Computed values

magnesium mercury selenide Mg3HgSe4 (P-43m, No. 215) by perturbation theory (r2SCAN) -> ε_inf specified in the AMSET settings 5.3
Ca2TaMoO6 (P21/m) by r2SCAN+U -> Λ_50 (r2SCAN+U phonon BTE, 300 K) 28.5 nm, r2SCAN+U BTE 4ph share of heat-carrying phonon scattering at T = 300 K 8.3 %, Δκ_lat/κ_lat on full isotopic enrichment of every element (r2SCAN+U, 300 K) 0.47 %
CuPt-ordered GaAlAs2 by hybrid DFT (HSE06) -> κ_L along the highest-κ_L direction (BTE, HSE06, 300 K) 46.08 W/m-K
Al4SiC4 (P63mc, No. 186) by DFT (r2SCAN) -> max. principal κ_L (300 K, BTE, r2SCAN) 32.30 W/m-K
NiGeTeO6 (P42nm, No. 102), gap: HSE06, wavelength: 413, thickness: 200 by r2SCAN+U -> calculated Kane energy parameter of the lowest vertical band-to-band transition 0.00 eV
BaSi2B2O8 (Pnma) by DFT (r2SCAN) -> ΔE_f -3.00 eV atom⁻¹
TaVGeC (P-3m1, No. 164) by the Boltzmann equation for a metal (r2SCAN, scaled by Ziman's formula, with PBEsol's spin-orbit correction) -> phonon-limited resistivity at 77 K from the Ziman formula (r2SCAN, including any spin-orbit correction) 3.11 uOhm cm
silver magnesium gallium selenide AgMg2GaSe4 (I-42m, No. 121) by r2SCAN+rVV10 -> D_calc 4.46 g/cc, decomposition energy (negative if stable) 17 meV/atom, cohesive energy E_c 3.56 eV atom⁻¹
strontium calcium oxide SrCa4O5 (C2/m, No. 12) by Boltzmann equation in r2SCAN -> coherence fraction κ_C/(κ_P + κ_C) at 300 K from r2SCAN BTE calculations 5.09 %, anisotropy factor κ_lat(max)/κ_lat(min) at T = 300 K from the BTE with the r2SCAN meta-GGA 1.71, smallest principal value of the lattice thermal conductivity tensor at 300 K calculated with the r²SCAN functional 5.59 W/m-K, mean fractional phonon linewidth at T = 300 K from r²SCAN Boltzmann transport calculations 1.93 %, average κ_L at 300 K (BTE, r2SCAN) 7.69 W/m-K
Zn3V2O8 (Cmce), temperature: 300, mass of: Zn, mass: 24.3 by Boltzmann equation in r2SCAN, with Zn's mass set to 24.3 -> off-diagonal share of the phonon thermal conductivity at 300 K from r2SCAN Boltzmann transport with one atomic species assigned a different mass 16.74 %, four-phonon contribution to the total scattering rate of heat-carrying phonons at 300 K with one element's mass modified (BTE, r2SCAN) 8.3 %, phonon mean free path at 50% cumulative lattice thermal conductivity at 300 K (BTE, r2SCAN, one element's mass changed) 23.8 nm, r2SCAN phonon thermal conductivity in the a direction at 300 K from Boltzmann transport theory with one element's mass artificially altered 3.89 W/m-K, κ_L along b at 300 K (r2SCAN, phonon BTE, modified mass for one element) 3.91 W/m-K, phonon thermal conductivity in the c direction at 300 K from the BTE with r2SCAN force constants and one element assigned a different mass 5.37 W/m-K
NiAs2O6 (P-31m) by DFT (r2SCAN) -> bulk modulus B_0 177 GPa
MgSb2Te4 (R-3m) by strained cells' stresses (r2SCAN+rVV10) -> input longitudinal modulus for the AMSET calculation 59 GPa